First-principles data

Q: What does DFT (r2SCAN) give for Hf3Rh2CuZn3 (#189)?
A: The perceptual lightness L* is 77, the CIELAB a* is 1, the CIELAB b* is -1 and the C* is 2.

Q: What does DFT (r2SCAN) give for MgInSn3 (#40)?
A: The perceptual lightness L* is 85, the CIELAB a* is 0.00, the CIELAB b* is 0.00 and the C* is 0.00.

Q: What does DFT (r2SCAN) give for TaNb5Ru4 (#12)?
A: The perceptual lightness L* is 83, the CIELAB a* is -1, the CIELAB b* is 1 and the C* is 1.

Task: estimate the DFT (r2SCAN) result for ScRhCu2 (#139).
Answer: perceptual lightness L* 75, CIELAB a* 1, CIELAB b* -1 and C* 1